DFT results

Sc2Mo3O12 (Pbcn), interstitial Zn
functional: r2SCAN, against HSE06's band edges
deepest defect level measured from the nearest band edge: 1.33 eV

Cd₂HgS₃ (Cc), substitutional phosphorus impurity at the sulfur site
functional: r2SCAN+rVV10, against HSE06's band edges
deepest defect level measured from the nearest band edge: 0.58 eV
donor transition level below the conduction band minimum: 0.95 eV
acceptor ionisation energy (E_A − E_V): 0.58 eV
defect capture barrier E_b (classical): 1.83 eV
E_peak of the acceptor emission: 1.10 eV

Cu3In2GaSe6 (C2), Mo on Cu's site
functional: r2SCAN, against HSE06's band edges
deepest defect level measured from the nearest band edge: 0.34 eV

Mg2CdSeS2 (Cmc21), Li on Mg's site
functional: r2SCAN+rVV10, against HSE06's band edges
deepest defect level measured from the nearest band edge: 1.04 eV
dopant acceptor ionization energy E_A − E_V: 1.04 eV

Be₂Se₃Zn (Cc), substitutional copper impurity at the beryllium site
functional: r2SCAN, against HSE06's band edges
deepest defect level measured from the nearest band edge: 1.41 eV
Cu acceptor transition level relative to the VBM: 1.41 eV

c-indium sesquioxide, cobalt at an interstitial site
functional: r2SCAN, against HSE06's band edges
deepest defect level measured from the nearest band edge: 1.02 eV

Ge₇SnTe₈ (R3m), hydrogen at an interstitial site
functional: r2SCAN+rVV10, against HSE06's band edges
deepest defect level measured from the nearest band edge: 0.08 eV
acceptor ionisation energy (E_A − E_V): 0.08 eV
formation energy of H_i⁺ at the VBM: 1.82 eV

CaO₁₁Ta₄ (P6₃22), magnesium at an interstitial site
functional: r2SCAN, against HSE06's band edges
deepest defect level measured from the nearest band edge: 0.63 eV

PtS2 (P-3m1), interstitial H
functional: r2SCAN+rVV10, against HSE06's band edges
remark: relaxed again to a c axis 8% longer than its try's
deepest defect level measured from the nearest band edge: 0.35 eV
donor transition level below the conduction band minimum: 0.35 eV
acceptor ionisation energy (E_A − E_V): 0.87 eV
formation energy of H_i⁺ at the VBM: 0.84 eV

wurtzite MgSe (P63mc), interstitial Mg
functional: r2SCAN+rVV10, against HSE06's band edges
deepest defect level measured from the nearest band edge: 0.99 eV

AgCd2AlTe4 (I-42m), interstitial H
functional: r2SCAN+rVV10, against HSE06's band edges
deepest defect level measured from the nearest band edge: 0.87 eV
donor transition level below the conduction band minimum: 0.87 eV
acceptor ionisation energy (E_A − E_V): 0.96 eV
formation energy of H_i⁺ at the VBM: 0.94 eV

Cd₄OS₃ (Pmn2₁), substitutional carbon impurity at the oxygen site
functional: r2SCAN, against HSE06's band edges
deepest defect level measured from the nearest band edge: 0.83 eV